one Cl atom replacing one O atom in amorphous In-Ga-Zn oxide (In:Ga:Zn atomic ratio 4:1:1), mean of the values at the individual sites
functional: DD-PBE0
remark: a learned potential made the glass; not checked against measurements; the sites that gave a value needn't be typical
incorporation energy of ½Cl2 into the O vacancy (initial charge +2, final charge +1, Fermi energy at the CBM, negative if exothermic): -1.42 eV